Compound	Symmetry	Case	Theory	Remark	Surface formation energy [J m⁻²]	experimental value
LiAlH4	P-43m	(110) surface, 5.7 Å film	AM05	doubtful: it includes the strain energy of another functional's geometry	0.06	-
CoPtNi	Imm2	(010) surface, 5.4 Å film	vdW-DF-cx	doubtful: it includes the strain energy of another functional's geometry	2.89	-
Ge3C	R3m	(11-20) facet, 5.4 Å film	DFT (PBE)	doubtful: it includes the strain energy of another functional's geometry	0.60	-
CsSeO4	I41/amd	(001) facet, 7.3 Å film	DFT (r2SCAN)	-	0.12	-
TiVGeSi3	C2	(100) facet, 4.2 Å film	MACE-MPA-0 (machine-learned potential)	-	1.44	-
LaYO3	P-3m1	(11-20) facet, 7.6 Å film	PET-OMAD-S (machine-learned potential)	-	1.06	-
Mg5In	P-62m	(10-10) facet, 19.2 Å film	DFT (r2SCAN)	doubtful: it includes the strain energy of another functional's geometry	0.79	-
fcc Ni	-	(110) facet, 9.9 Å film	DFT-LDA	doubtful: it includes the strain energy of another functional's geometry	2.88	Ni (Fm-3m): mean surface energy 2.385 J/m² (high temperature, printed temperature unit doubtful)